Calculated properties

SnBiSbTe4, 2D form, ΔL/L0 = +3% along the in-plane direction orthogonal to a shortest lattice vector, other dimensions clamped
functional: HSE06@PBE
ionization potential: 5.3 eV